Simulation summary

Q: What does HSE06 give for a pair made of an As-for-Si substitution and a Si vacancy defect (As_Si–Vac_Si) in 4H-SiC [No. 186] (4H polytype, charge -2, spin 1/2, on the quasi-cubic site of Si and the quasi-cubic site of Si, about C1 symmetry, nucleus: C with 4 Si at 1.88 to 1.90 Å, 2.91 Å from the atom with the most spin)?
A: The isotropic ¹³C hyperfine coupling a is 16.6 MHz, the axial ¹³C hyperfine coupling b (A∥ = a + 2b) is 5.49 MHz, the net spin on the atom (in its Voronoi cell) is 0.047 electrons, the net s spin on the atom (in its PAW sphere) is 0.003 electrons and the net p spin on the atom (in its PAW sphere) is 0.028 electrons.